formula, space group, functional, result
NiPtCu2, C2/m, DFT-r2SCAN, ρλ figure of merit along the worst transport axis 13.0 ×10⁻¹⁶ Ω m²
Hf3NiGa2Al3, P-62m, DFT-r2SCAN, ρλ figure of merit along the worst transport axis 24.4 ×10⁻¹⁶ Ω m²
Ho₂Ni₂Sn, #127, DFT-r2SCAN, ρλ figure of merit along the worst transport axis 19.7 ×10⁻¹⁶ Ω m²
CrPdV₂, #123, DFT-r2SCAN, ρλ figure of merit along the worst transport axis 15.8 ×10⁻¹⁶ Ω m²; current spin polarization -8 %
O₆Rh₂Ru, #136, DFT-r2SCAN, ρλ figure of merit along the worst transport axis 31.9 ×10⁻¹⁶ Ω m²; current spin polarization -64 %
Bi₂La₅Sb₂, #64, r²SCAN+rVV10, ρλ figure of merit along the worst transport axis 46.3 ×10⁻¹⁶ Ω m²; current spin polarization 12 %
AgAl₃Sc₂, #69, DFT-r2SCAN, ρλ figure of merit along the worst transport axis 16.0 ×10⁻¹⁶ Ω m²; current spin polarization -4 %
Al₂GePt₈, #12, DFT-r2SCAN, ρλ figure of merit along the worst transport axis 27.9 ×10⁻¹⁶ Ω m²
YbOs2Al10, Cmcm, DFT-r2SCAN, ρλ figure of merit along the worst transport axis 43.7 ×10⁻¹⁶ Ω m²
CoNi₂Se₄, #74, DFT-r2SCAN, ρλ figure of merit along the worst transport axis 22.1 ×10⁻¹⁶ Ω m²
Ge₂IrNd, #71, DFT-r2SCAN, ρλ figure of merit along the worst transport axis 47.8 ×10⁻¹⁶ Ω m²
Co₆Ga₆Mg, #71, DFT-r2SCAN, ρλ figure of merit along the worst transport axis 20.6 ×10⁻¹⁶ Ω m²; current spin polarization 24 %
Cu₄Ga₂La₃, #12, DFT-r2SCAN, ρλ figure of merit along the worst transport axis 26.1 ×10⁻¹⁶ Ω m²
Au₃La₂Pt₂, #12, DFT-r2SCAN, ρλ figure of merit along the worst transport axis 30.3 ×10⁻¹⁶ Ω m²
TaPdAu, Imm2, DFT-r2SCAN, ρλ figure of merit along the worst transport axis 30.6 ×10⁻¹⁶ Ω m²
Rh₃W₂Zn, #123, DFT-r2SCAN, ρλ figure of merit along the worst transport axis 12.1 ×10⁻¹⁶ Ω m²
LuNiSi₂, #63, DFT-r2SCAN, ρλ figure of merit along the worst transport axis 20.5 ×10⁻¹⁶ Ω m²
Mg₂RhZn₃, #166, DFT-r2SCAN, ρλ figure of merit along the worst transport axis 13.5 ×10⁻¹⁶ Ω m²
RuZn₅Zr₆, #65, DFT-r2SCAN, ρλ figure of merit along the worst transport axis 83.9 ×10⁻¹⁶ Ω m²
CaNi2Al2, P4/nmm, DFT-r2SCAN, ρλ figure of merit along the worst transport axis 20.6 ×10⁻¹⁶ Ω m²
Ga₃La₂Pt, #25, DFT-r2SCAN, ρλ figure of merit along the worst transport axis 26.5 ×10⁻¹⁶ Ω m²
BiCSc₂, #194, DFT-r2SCAN, ρλ figure of merit along the worst transport axis 143 ×10⁻¹⁶ Ω m²
CaRh2GaSi, I4mm, DFT-r2SCAN, ρλ figure of merit along the worst transport axis 17.4 ×10⁻¹⁶ Ω m²
Au₆BaMg₁₂, #166, DFT-r2SCAN, ρλ figure of merit along the worst transport axis 19.3 ×10⁻¹⁶ Ω m²